Simulation summary

At the ωB97X-D3(BJ) level, gaseous Ga(SiH3)3 (name: tris(silyl)gallium) shows a centre-to-ligand Ga–Si distance of 2.398 Å, a θ<sub>min</sub>(Si–Ga–Si) of 119 ° and a θ<sub>max</sub>(Si–Ga–Si) of 122 °.
According to ωB97X-D3(BJ), the reaction of Ga(C<sub>2</sub>H<sub>5</sub>)<sub>3</sub> with SiH<sub>4</sub> to form Ga(C<sub>2</sub>H<sub>5</sub>)<sub>2</sub>(SiH<sub>3</sub>) and C<sub>2</sub>H<sub>6</sub> in the gas phase has a length of the newly formed Ga–Si bond in the first product of 2.41 Å, a Ga-Si Mayer BO (bond formed, product 1) of 0.94, a Ga Hirshfeld charge (first product) of 0.42 e, a H–C internuclear separation for the new bond in the second-listed product of 1.10 Å and a MBO(H–C) for the new bond in the second product of 0.98.